Simulation summary

Cs3SF [Pm-3m, #221], keeping the Rb3SF lattice | DSH | computed energy gap 4.4 eV
Ir4CuAl3 [Pmmm], at 1.5 GPa | r2SCAN | electronic density of states near the Fermi level (within about 0.2 eV) 0.364 states/eV per atom
HfTiAg3 [P4mm, #99], keeping the HfTiCu3 lattice | PBEsol+DMFT | long-time d-shell moment in the paramagnet (maximum over sites) 0.440 Bohr magnetons | largest instantaneous d-electron local moment 1.723 Bohr magnetons | quasiparticle mass enhancement 1.312
ordered In0.25Al0.75P0.75Sb0.25 [Pmm2, #25] | PBEsol | computed lowest direct bandgap 0.872 eV